Computed values

With one-shot HSE06 on r²SCAN+rVV10 orbitals and geometries, we obtain for a free-standing HfO₂ slab (parent phase: tetragonal P42/nmc, orientation: (001), cation layers: 2) (indexed on a 3.6 × 3.6 × 5.2 Å cell, in-plane lattice relaxed, with areas as cut, bare, held to its symmetry) (remark: not checked against measurements) an energy of the crystal that it was cut from relative to the bulk monoclinic (P21/c) phase of 155.5 meV per cation. Calculations on the gas-phase reaction SeCl(OMe) → SeCl + OMe with ωB97M(2)//PBE0-D3(BJ) (remark: not checked against measurements) yield a bond dissociation enthalpy at 298 K of 235.6 kJ/mol. With detailed balance with unit sticking on r²SCAN+rVV10//rev-vdW-DF2, we obtain for Ta(CH₃)₃Cl₂ adsorbed on the Al-terminated Al₃Ta(110) surface (remark: the same calculation in rev-vdW-DF2 missed its lab check on binding energies; an adsorbed state has a lower form, perhaps behind a barrier) a log10 of the desorption rate constant in s⁻¹ (200 °C) of 11.2, a log10 of the desorption rate constant in s⁻¹ (300 °C) of 12.1 and a log10 of the desorption rate constant in s⁻¹ (400 °C) of 12.7. With harmonic transition-state theory on RPBE//rev-vdW-DF2, we obtain for the reaction AlH2* → AlH* + H* on Al/Ir-terminated IrAl(110) a log10 of the backward rate constant in s⁻¹ (300 °C, per site at unit coverages) of 11.2. Calculations on the gas-phase formation of Mo(SiH₃)Cl₄ and HCl from MoCl₅ and SiH₄ by silylation with CCSD(T)//ωB97X-D3(BJ) (ωB97X-V for some structures) (remark: not checked against measurements; its basis overbinds saddles with such heavy atoms, so the barrier is probably too low) yield an activation enthalpy at 298 K (from separated reactants, doublet path) of 76.9 kJ/mol. Calculations on one H2 molecule in a-SiCN:H with 21 at.% H (modeled as Si₄₆N₃₂C₂₆H₂₈) (at one cell's bottleneck, in a ring of 6 Si, 4 C and 2 N atoms, centred 1.34 Å from the nearest atom of the undisturbed glass, closest contact H to H 1.66 Å) with rev-vdW-DF2 on r²SCAN+rVV10 geometries (remark: not checked against measurements; the glass is a bond-switching model; for the intact gas, which may also react with the glass) yield a barrier to permeation (highest point of the easiest path through the glass, relative to the free gas) of 1.67 eV and a barrier to diffusion (highest point of the easiest path through the glass, relative to the lowest site) of 1.87 eV. Calculations on (Ga, F) co-substituted perovskite CaTiO₃ (1 Ga on Ti sites and 1 F on O sites per 8 formula units) (lowest arrangement found, stress-free, space group P1, pseudocubic axes a ≤ b ≤ c, single domain at 0 K and fixed strain) with DFT-LDA (remark: the same calculation in r2SCAN+rVV10 missed its lab check; functionals disagree on how polar it is; the cell is polar, so this may be a frozen ferroelectric's response; r2SCAN+rVV10 overestimates undoped CaTiO3's permittivity) yield a permittivity between fields of ±1 MV/cm (along b) of 99.8, a polarization induced by 1 MV/cm (along b, in the stiffer sense) of 8.06 μC/cm², an energy density stored at 1 MV/cm (along b, in the stiffer sense) of 3.66 J/cm³, a polarization induced by 1 MV/cm (along b, in the softer sense) of 9.44 μC/cm² and an energy density stored at 1 MV/cm (along b, in the softer sense) of 4.34 J/cm³. Calculations on the gas-phase reaction SbMe2(iPr) → SbMe2 + iPr with PBE0-D3(BJ) yield a Sb-C distance to the leaving ligand in the reactant of 2.180 Å, a total Wiberg-Mayer bond order to the leaving ligand of 0.90, a relaxed force constant of the bond that breaks of 191 N/m, a Bader charge on the leaving ligand in the reactant of -0.33 e and an electronic dissociation energy to unrelaxed fragments of 257 kJ/mol. With PBE0-D3(BJ)//ωB97X-D3(BJ), we obtain for the gas-phase dissociation Fe(CO)4(SMe2) → Fe(CO)4 + Me2S (remark: not checked against measurements; the double hybrid and the other functionals disagree; a ground state's spin is unsure) a bond dissociation energy at 0 K of 1.18 eV. Calculations on the gas-phase reaction Sb(OiPr)3 + H2O → Sb(OH)(OiPr)2 + iPrOH with PBE0-D3(BJ) (remark: not checked against measurements) yield a reaction enthalpy at 298 K of 1.7 kJ/mol and a reaction entropy at 298 K and 1 bar of 38 J/(mol K). Calculations on an antiparallel bilayer of PtS2 in AbC AcB stacking (at +4% biaxial strain, sites lettered from the bottom, anions in capitals) with DFT-LDA (remark: not checked against measurements) yield a valence band maximum relative to the vacuum above of -5.839 eV and a conduction band minimum relative to the vacuum above of -5.073 eV. Calculations on an O atom (bonded to 3 Ga; 2.71 Å from the defect) at an O vacancy holding one H (charge -1; as H on metal; the missing O was bonded to 3 Ga; nearest metals Ga at 1.8 Å, Ga at 1.9 Å, Ga at 2.2 Å, Ga at 3.3 Å and Ga at 3.9 Å) in a-In-Ga-O (cation ratio In:Ga = 1:5) with r2SCAN meta-GGA (remark: not checked against measurements; a learned potential made the glass; metals trap two of the electrons, and in HSE06 such forms are almost never as stable as charge +1; without the cell's charged background, about 0.2 eV higher per unit of positive charge; with the core hole its sign may differ) yield an initial-state O 1s binding-energy shift (relative to its element's mean in the defect-free film) of -0.10 eV and an initial-state O 1s binding-energy shift (relative to the same atom without the defect) of 0.11 eV.